| Compound | Space group | Case | Functional | DOS within ~0.2 eV of EF [states/eV per atom] |
|---|---|---|---|---|
| monoclinic Ge1 Ni1 Pt3 Si3 | Pm | (001) plane strained biaxially by -0.8% | DFT-r2SCAN | 0.285 |